Calculated properties

With DFT-r2SCAN, we obtain for LaMg2In [F-43m] a ⟨q$_{Bader}$⟩(La) of 0.89 e, a ⟨q$_{Bader}$⟩(Mg) of 0.58 e and a ⟨q$_{Bader}$⟩(In) of -2.04 e.

With DFT-r2SCAN, we obtain for Co$_4$PtGa$_5$ [P4/mmm, no. 123] a ⟨q$_{Bader}$⟩(Co) of -0.31 e, a ⟨q$_{Bader}$⟩(Pt) of -0.86 e and a ⟨q$_{Bader}$⟩(Ga) of 0.42 e.

With DFT-r2SCAN, we obtain for stannite Cu2ZnSiS4 [I-42m] a ⟨q$_{Bader}$⟩(Cu) of 0.53 e, a ⟨q$_{Bader}$⟩(Zn) of 0.97 e, a ⟨q$_{Bader}$⟩(Si) of 2.62 e and a ⟨q$_{Bader}$⟩(S) of -1.17 e.

With DFT-r2SCAN, we obtain for U$_2$IrC$_2$ [I4/mmm, no. 139] a ⟨q$_{Bader}$⟩(U) of 1.87 e, a ⟨q$_{Bader}$⟩(Ir) of -0.67 e and a ⟨q$_{Bader}$⟩(C) of -1.53 e.

Calculations on Nd3NbO7 [Pnma] with DFT-r2SCAN yield a ⟨q$_{Bader}$⟩(Nd) of 2.21 e, a ⟨q$_{Bader}$⟩(Nb) of 2.86 e and a ⟨q$_{Bader}$⟩(O) of -1.36 e.

Calculations on ScZrPdAu [Pmm2, no. 25] with DFT-r2SCAN yield a ⟨q$_{Bader}$⟩(Sc) of 1.61 e, a ⟨q$_{Bader}$⟩(Zr) of 1.47 e, a ⟨q$_{Bader}$⟩(Pd) of -1.53 e and a ⟨q$_{Bader}$⟩(Au) of -1.55 e.

Calculations on Rh$_4$AgGa$_5$ [P4/mmm, no. 123] with DFT-r2SCAN yield a ⟨q$_{Bader}$⟩(Rh) of -0.66 e, a ⟨q$_{Bader}$⟩(Ag) of -0.21 e and a ⟨q$_{Bader}$⟩(Ga) of 0.57 e.

With DFT-r2SCAN, we obtain for YPd$_3$Ge$_2$ [P6$_3$/mmc, no. 194] a ⟨q$_{Bader}$⟩(Y) of 1.78 e, a ⟨q$_{Bader}$⟩(Pd) of -0.51 e and a ⟨q$_{Bader}$⟩(Ge) of -0.13 e.

Calculations on PdTeSe [P3m1] with r²SCAN+rVV10 yield a ⟨q$_{Bader}$⟩(Pd) of 0.02 e, a ⟨q$_{Bader}$⟩(Te) of 0.30 e and a ⟨q$_{Bader}$⟩(Se) of -0.32 e.

With r²SCAN+rVV10, we obtain for Ba$_2$CdNpS$_5$ [Cmc2$_1$, no. 36] a ⟨q$_{Bader}$⟩(Ba) of 1.49 e, a ⟨q$_{Bader}$⟩(Cd) of 0.86 e, a ⟨q$_{Bader}$⟩(Np) of 2.03 e and a ⟨q$_{Bader}$⟩(S) of -1.17 e.

Calculations on HoFe6Ga6 [Immm, no. 71] with DFT-r2SCAN yield a ⟨q$_{Bader}$⟩(Ho) of 1.51 e, a ⟨q$_{Bader}$⟩(Fe) of -0.09 e and a ⟨q$_{Bader}$⟩(Ga) of -0.16 e.

Calculations on Y3Si2 [Immm] with DFT-r2SCAN yield a ⟨q$_{Bader}$⟩(Y) of 1.30 e and a ⟨q$_{Bader}$⟩(Si) of -1.95 e.

With DFT-r2SCAN, we obtain for Hf$_2$Ni$_9$As [P4/mmm, no. 123] a ⟨q$_{Bader}$⟩(Hf) of 1.60 e, a ⟨q$_{Bader}$⟩(Ni) of -0.33 e and a ⟨q$_{Bader}$⟩(As) of -0.23 e.

Calculations on Pd$_9$Cu$_3$B$_5$ [P$\bar{6}$2m, no. 189] with DFT-r2SCAN yield a ⟨q$_{Bader}$⟩(Pd) of -0.19 e, a ⟨q$_{Bader}$⟩(Cu) of 0.29 e and a ⟨q$_{Bader}$⟩(B) of 0.16 e.

Calculations on Y$_3$Ag$_2$Zn$_7$ [R$\bar{3}$m, no. 166] with DFT-r2SCAN yield a ⟨q$_{Bader}$⟩(Y) of 1.57 e, a ⟨q$_{Bader}$⟩(Ag) of -0.62 e and a ⟨q$_{Bader}$⟩(Zn) of -0.50 e.

Calculations on Y2Ir3PdGe4 [P-4m2] with DFT-r2SCAN yield a ⟨q$_{Bader}$⟩(Y) of 1.82 e, a ⟨q$_{Bader}$⟩(Ir) of -1.35 e, a ⟨q$_{Bader}$⟩(Pd) of -0.51 e and a ⟨q$_{Bader}$⟩(Ge) of 0.23 e.

Calculations on ZrMoO$_4$ [C2/m, no. 12] with r²SCAN+U yield a ⟨q$_{Bader}$⟩(Zr) of 2.71 e, a ⟨q$_{Bader}$⟩(Mo) of 2.40 e and a ⟨q$_{Bader}$⟩(O) of -1.28 e.

With DFT-r2SCAN, we obtain for Ti$_5$Cr$_7$ [P$\bar{3}$m1, no. 164] a ⟨q$_{Bader}$⟩(Ti) of 1.08 e and a ⟨q$_{Bader}$⟩(Cr) of -0.77 e.

With DFT-r2SCAN, we obtain for NaHoP$_2$O$_7$ [P2$_1$/c, no. 14] a ⟨q$_{Bader}$⟩(Na) of 0.90 e, a ⟨q$_{Bader}$⟩(Ho) of 2.34 e, a ⟨q$_{Bader}$⟩(P) of 3.89 e and a ⟨q$_{Bader}$⟩(O) of -1.57 e.

Calculations on Rb2TiI4F2 [C2/m, no. 12] with r²SCAN+rVV10 yield a ⟨q$_{Bader}$⟩(Rb) of 0.85 e, a ⟨q$_{Bader}$⟩(Ti) of 2.06 e, a ⟨q$_{Bader}$⟩(I) of -0.59 e and a ⟨q$_{Bader}$⟩(F) of -0.71 e.

Calculations on Zr$_7$Ru$_3$ [P6$_3$mc, no. 186] with DFT-r2SCAN yield a ⟨q$_{Bader}$⟩(Zr) of 1.01 e and a ⟨q$_{Bader}$⟩(Ru) of -2.36 e.

With DFT-r2SCAN, we obtain for Zr3RhPd2Al3 [P-62m] a ⟨q$_{Bader}$⟩(Zr) of 1.62 e, a ⟨q$_{Bader}$⟩(Rh) of -3.43 e, a ⟨q$_{Bader}$⟩(Pd) of -2.50 e and a ⟨q$_{Bader}$⟩(Al) of 1.19 e.

With r²SCAN+rVV10, we obtain for EuInI$_3$ [Cmcm, no. 63] a ⟨q$_{Bader}$⟩(Eu) of 1.47 e, a ⟨q$_{Bader}$⟩(In) of 0.67 e and a ⟨q$_{Bader}$⟩(I) of -0.71 e.

Calculations on Zr$_5$AuZn$_4$ [P4/mmm, no. 123] with DFT-r2SCAN yield a ⟨q$_{Bader}$⟩(Zr) of 1.17 e, a ⟨q$_{Bader}$⟩(Au) of -1.49 e and a ⟨q$_{Bader}$⟩(Zn) of -1.09 e.